DFT results

- one F atom on free-standing graphene with a divacancy whose 4 rim atoms are replaced by N, at the saddle point for passage through the sheet: r2SCAN+rVV10 frozen-sheet ν̃_harm of the highest guest mode 758 1/cm, frozen-sheet ν̃_harm of the 2nd highest guest mode 430 1/cm, harmonic wavenumber of the guest with the sheet held still, 3rd highest mode, negative if imaginary -161 1/cm